Calculated properties

formula, functional, remark, result
"P-4m2 AlInP2(001) [zincblende (100)] on F-43m ZnSe(100), fit 2", r2SCAN+rVV10, not checked against measurements, valence-band edge of AlInP2 above that of ZnSe -0.15 eV; conduction-band edge of AlInP2 above that of ZnSe -0.12 eV
orthorhombic BaZnF4(010) deposited on rhombohedral BaTiO3(11-20), r2SCAN+rVV10 with HSE06 band edges, -, valence-band edge of BaZnF4 above that of BaTiO3 -2.23 eV; conduction-band edge of BaZnF4 above that of BaTiO3 1.27 eV
I-42d AgInS2(101) on I-42d AgGaSe2(101), r2SCAN+rVV10 with dielectric-dependent hybrid r2SCAN band edges, not checked against measurements, valence-band edge of AgInS2 above that of AgGaSe2 -0.37 eV; conduction-band edge of AgInS2 above that of AgGaSe2 -0.22 eV
cubic GeTe(111) deposited on rhombohedral RbSmO2(0001), r2SCAN+rVV10 with HSE06 band edges, 4f levels left out, valence-band edge of GeTe above that of RbSmO2 0.45 eV; conduction-band edge of GeTe above that of RbSmO2 -4.16 eV
orthorhombic ZrO2(100) deposited on rhombohedral BaSnF6(10-10), r2SCAN+rVV10 with HSE06 band edges, -, valence-band edge of ZrO2 above that of BaSnF6 3.19 eV; conduction-band edge of ZrO2 above that of BaSnF6 0.94 eV
monoclinic ZrS3(001) deposited on HfO2(011) [Pbca], r2SCAN+rVV10 with HSE06 band edges, -, valence-band edge of ZrS3 above that of HfO2 0.32 eV; conduction-band edge of ZrS3 above that of HfO2 -3.72 eV
tetragonal Mg2NF(101) deposited on tetragonal MgGeP2(110), r2SCAN+rVV10 with HSE06 band edges, -, valence-band edge of Mg2NF above that of MgGeP2 -1.44 eV; conduction-band edge of Mg2NF above that of MgGeP2 0.14 eV
tetragonal MgGeAs2(110) deposited on tetragonal AgInS2(110), r2SCAN+rVV10, not checked against measurements, valence-band edge of MgGeAs2 above that of AgInS2 0.41 eV; conduction-band edge of MgGeAs2 above that of AgInS2 0.84 eV